DFT results

formula	space group	case	method	G-modulus [GPa]	Young's modulus E [GPa]
trigonal NiAuGe2	P-3m1, No. 164	-	DFT (r2SCAN)	40	109
orthorhombic GdPt2	Imma, No. 74	-	DFT (r2SCAN)	28	79
trigonal KLiIr2Te4	P-3m1, No. 164	-	DFT (r2SCAN)	33	82
NbNiSn	P63/mmc	no spin	DFT (r2SCAN)	62	165
tetragonal Pr2MoO6	I41/acd, No. 142	-	DFT (r2SCAN)	50	131
cubic Ni2BeSi	Fm-3m, No. 225	-	DFT (r2SCAN)	80	215
NaCuMn2O6	Cmcm	-	r2SCAN+rVV10	51	127
monoclinic AlSbOF4	P21, No. 4	-	DFT (r2SCAN)	27	60